DFT results

According to r2SCAN+rVV10, the (11-20) surface of CoTe (space group P63/mmc) has a specific surface energy of 1.1 J/m^2.

At the r2SCAN+rVV10 level, triclinic Pd₄Ag₇Au(12-2) (space group P1, no. 1) shows a specific surface energy of 1.4 J/m^2.

At the r2SCAN meta-GGA level, the (110) surface of Fe2GeSi (space group P4/mmm) (no spin) shows a specific surface energy of 1.4 J/m^2.

According to r2SCAN meta-GGA, monoclinic NdTa₃O₉(10-2) (space group P2₁/m, no. 11) has a specific surface energy of 0.9 J/m^2.

According to r2SCAN meta-GGA, the (01-15) surface of PrTh (space group R-3m) has a specific surface energy of 0.9 J/m^2.

According to r2SCAN meta-GGA, tetragonal Y₂BiO₂(103) (space group I4/mmm, no. 139) has a specific surface energy of 0.8 J/m^2.

At the r2SCAN meta-GGA level, tetragonal CuHg₂GaSe₄(103) (space group I-4, no. 82) shows a specific surface energy of 0.3 J/m^2.

At the r2SCAN meta-GGA level, the (20-1) surface of TlAgHgSe3 (space group Cm) shows a specific surface energy of 0.2 J/m^2.